DFT results

We ran MS2 on Y$_{2}$SSe$_{2}$ (Immm) (remark: doubtful: it includes the strain energy of another functional's geometry) and found that its formation energy is -2.09 eV atom⁻¹.
We ran r2SCAN on the rubidium potassium chloride Rb₂KCl₃ (P3̄m1) and found that its formation energy is -2.21 eV atom⁻¹.
We ran LDA on Y$_{3}$CdN (Pm$\bar{3}$m) and found that its formation energy is -1.06 eV atom⁻¹.
We ran r2SCAN on TaSi$_{5}$Mo$_{2}$Ru$_{4}$ (I4/mmm) and found that its formation energy is -0.44 eV atom⁻¹.
We ran HSE06 on Sc$_{2}$InYB$_{2}$N$_{6}$ (Cm) and found that its formation energy is -0.92 eV atom⁻¹.
When Zr$_{3}$O$_{2}$S (P6$_{3}$/mmc) is calculated with MACE-MPA-0 (machine-learned potential), the formation energy is -2.09 eV atom⁻¹.
When Sn$_{2}$AuCo (P$\bar{3}$m1) is calculated with RPA@r²SCAN, the formation energy is -0.10 eV atom⁻¹.
We ran SevenNet-0 (machine-learned potential) on Ti$_{2}$LaKO$_{6}$ (C2/m) and found that its formation energy is -3.06 eV atom⁻¹.
When Al$_{5}$PtMg (P4/mmm) is calculated with r²SCAN+rVV10, the formation energy is -0.37 eV atom⁻¹.
We ran r2SCAN on Zn$_{2}$MgSSe$_{2}$ (Cmc2$_{1}$) and found that its formation energy is -1.10 eV atom⁻¹.
We ran r2SCAN on Bi$_{2}$NiLa (P4/nmm) and found that its formation energy is -0.62 eV atom⁻¹.
When Y2Pt2Au (Immm) is calculated with HSE06, the formation energy is -1.19 eV atom⁻¹.
When AgCu3In2 (P3m1) is calculated with LDA (remark: doubtful: it includes the strain energy of another functional's geometry), the formation energy is 0.22 eV atom⁻¹.
When Al$_{3}$CoTa$_{2}$ (R$\bar{3}$m) is calculated with PBEsol, the formation energy is -0.40 eV atom⁻¹.
When LuFr$_{3}$F$_{6}$ (I4/m) is calculated with PBEsol, the formation energy is -3.23 eV atom⁻¹.
When PtZn (P4/nmm) is calculated with WC (remark: doubtful: it includes the strain energy of another functional's geometry), the formation energy is -0.33 eV atom⁻¹.